Crystal	Space group	Case	Method	Remark	Result
Zr$_4$CoN$_2$	#63	-	a learned potential, Reuss's bound at 300 K, on a structure that the potential relaxed and DFT didn't	-	Reuss bulk modulus at room temperature from a machine-learning interatomic potential 186.1 GPa
Ag$_2$HgSnSe$_3$S	#8	-	r2SCAN+rVV10	-	net spin moment 0.0 Bohr magnetons per atom
Ag$_2$HgGeSeS$_3$	#8	-	HSE06	-	calculated bandgap 1.0 eV
NaSm$_3$Ti$_2$Sb$_2$O$_{14}$	#13	-	r2SCAN	-	phonon MFP at 50% of cumulative κ$_L$ at room temperature from the Boltzmann transport equation with r2SCAN 12.2 nm; four-phonon scattering fraction for heat-carrying modes at room temperature from the Boltzmann transport equation with r2SCAN 15.4 %
PdIr$_2$F$_9$	#2	-	r2SCAN	-	site magnetic moment (max.) 1.31 μ_B; μ$_{0M}$ 0.00 T; magnetic energy difference ΔE = E$_{other}$ − E$_{FM}$ (lowest-energy other order) -10 meV per magnetic atom
Sr2Sn	Pnma	temperature: 900, carriers: electrons, doping: 19	r2SCAN	-	effective phonon energy for polar optical scattering 15 meV; P-wave modulus M as provided to AMSET 48 GPa
PrY$_3$S$_6$	#11	-	r2SCAN+rVV10	-	mass per unit volume 4.21 g cm⁻³; decomposition energy ΔE$_d$ (compound minus competing phases) -9 meV per atom
Fe$_4$Ir	#87	-	r2SCAN+rVV10, for the best-conducting or the mean polarisation	above a zero of ε1 at 2.73 eV that is too damped to count	first plasmon energy E$_p$ (best-conducting or mean polarisation) 14.90 eV